DFT results

V3MgO4F4 (Pm) by MS-B86bl → largest on-site spin moment 1.795 μ_B
NiCrF6 (R-3) by PBEsol → largest on-site spin moment 1.770 μ_B
CuZn2P2O8 (P-1) by LDA+U → largest on-site spin moment 0.687 μ_B
CeIr2Sn2 (P4/nmm), (100) surface, 6.6 Å film by PBEsol → largest on-site spin moment 0.746 μ_B
VZrS4(010) (Pc), thickness t = 12.0 Å by HSE03 → largest on-site spin moment 1.714 μ_B
PdSmKO3(100) (C2/m), thickness t = 6.3 Å by HSE12 → largest on-site spin moment 4.920 μ_B
ordered Hf0.5Ti0.5NbO4(010) (Cmm2), thickness t = 10.1 Å by r2SCAN → largest on-site spin moment 0.609 μ_B
MgVO3 (Cmcm) by LDA → largest on-site spin moment 0.962 μ_B
PtNiSr3O6 (R-3c) by r2SCAN → largest on-site spin moment 1.655 μ_B
IrRb4O4 (C2/m) by r2SCAN+rVV10 → largest on-site spin moment 1.360 μ_B
Ta2VO6 (C2/m), Cl substituting for O (next to 1 Ta), 1 in 24 by LDA → largest on-site spin moment 2.576 μ_B
CrCoMgS4 (Imma) by PBEsol+U → largest on-site spin moment 3.173 μ_B
CuCsF3(101) (P4/mbm), thickness t = 6.7 Å by r2SCAN → largest on-site spin moment 0.769 μ_B
WNiLaNaO6 (P2_1/m) by r2SCAN → largest on-site spin moment 1.684 μ_B
rhombohedral AlLaO3 (R-3c), substitutional ruthenium on the aluminum site (Ru_Al), 1 out of 8 by r2SCAN (remark: doubtful: the run may have ended in a false, metastable or unconverged electronic or spin state) → largest on-site spin moment 0.650 μ_B
VB2F8 (C2/m) by r2SCAN+rVV10 → largest on-site spin moment 2.450 μ_B